Simulation summary

Within GGA-PBEsol, K<sub>2</sub>Cu<sub>2</sub>SiC<sub>3</sub> (space group I4mm) is found to have an E<sub>f</sub> of 0.59 eV atom⁻¹.

Within r²SCAN, a neutral As vacancy (site 4 of 4) in In4Al3As4Sb3 (space group Imm2) (28-atom cell, from the pure elements) is found to have a formation enthalpy of 2.98 eV.

Within r²SCAN+SOC, Ca3Ir4Sn4 (space group I-43m) (remark: doubtful: it includes the strain energy of another functional's geometry) is found to have an E<sub>f</sub> of -0.54 eV atom⁻¹.

W substituting for Sc in ScZrRuIr (space group F-43m) (1 in 8) was studied in mBEEF, where its average DOS within approximately ±0.4 eV of the Fermi level equals 0.623 states/eV per atom.

Within GGA-PBEsol, Sr<sub>3</sub>Al<sub>3</sub>Si<sub>2</sub>NbO<sub>14</sub> (space group P321) is found to have a median photon energy hν for optical transitions of 10.06 eV.

Within GGA-PBEsol, Ti<sub>6</sub>AsPO (space group Cm) is found to have a volume of 13.8 Å³ per atom.

Ba<sub>2</sub>SrAu<sub>3</sub>Zn<sub>6</sub>Ga<sub>3</sub> (space group Fmm2) was studied in MACE-MPA-0 (machine-learned potential), where its bulk modulus B<sub>0</sub> equals 48 GPa.

Within GGA-PBEsol, ordered Rb<sub>0.5</sub>K<sub>2.5</sub>As (space group P3m1) is found to have an elastic modulus C<sub>44</sub> of 5.18 GPa, a Poisson's ratio from the Hill-averaged bulk and shear moduli of 0.297, a longitudinal sound velocity v<sub>l</sub> (polycrystalline) of 3.060 km/s, a S-wave velocity of the polycrystalline material of 1.643 km/s and a θ<sub>D</sub> from elastic constants of 163.5 K.

Mg2Pd4AuBi (space group R-3m) was studied in HSE, where its average DOS within approximately ±0.4 eV of the Fermi level equals 0.299 states/eV per atom.

A neutral vacant vanadium site (Va<sub>V</sub>) in a sheet of HfVS<sub>2</sub>Se<sub>2</sub> (36-atom supercell) was studied in DFT-LDA, where its average DOS within approximately ±0.4 eV of the Fermi level equals 0.447 states/eV per atom, its spin polarisation in the vicinity of the Fermi level equals 21.52 %, its total spin magnetic moment of the cell equals 2.624 μ_B and its maximum local spin moment equals 1.105 μ_B.

Fe<sub>2</sub>RhAu (space group P4/mmm) was studied in GGA-PBEsol, where its average DOS within approximately ±0.4 eV of the Fermi level equals 0.829 states/eV per atom, its spin polarisation in the vicinity of the Fermi level equals -30.88 % and its maximum local spin moment equals 2.920 μ_B.

Sc<sub>3</sub>Zn<sub>7</sub>Ga<sub>2</sub> (space group C2/m) was studied in GGA-PBEsol, where its θ<sub>D</sub> from elastic constants equals 370.1 K.

Within MEAM (force field), Mn3Fe4 (space group R3m) (remark: not the ground state; without LO-TO splitting) is found to have an ω<sub>max</sub>(Γ) of 244 1/cm.

In4TeSe2S (space group Pm) was studied in r²SCAN+D3(BJ), where its In–neighbour distance averaged over the 4 closest atoms equals 2.696 Å.

Tungsten incorporated on the niobium sublattice (W<sub>Nb</sub>) in Nb<sub>3</sub>Mo<sub>4</sub> (space group R-3) (1-in-12 replacement) was studied in GGA-PBEsol, where its average DOS within approximately ±0.4 eV of the Fermi level equals 0.585 states/eV per atom.

kesterite copper zinc germanium sulfide (space group I-4) was studied in LC-ωPBE, where its calculated largest eigenvalue gap in the neighborhood of the Fermi level equals 7.209 eV and its calculated HOMO-LUMO gap equals 7.209 eV. Experimentally, it has a band gap of 1.85 eV (kesterite, direct).